CuCo2Ni (P4/mmm, No. 123)
functional: GGA-PBEsol
electronic density of states near the Fermi level (within about 0.2 eV): 1.312 states/eV per atom
average v_F: 2.477 10⁵ m/s
DOS spin polarization near E_F: -75.25 %
largest single-site spin moment (m_max): 1.661 μ_B

CuAlAsI, sheet, under an in-plane biaxial strain of +4.8%
functional: GGA-PBE
electronic density of states near the Fermi level (within about 0.2 eV): 0.582 states/eV per atom
average in-plane stress σ_2D (+ tensile, − compressive): 2.221 N/m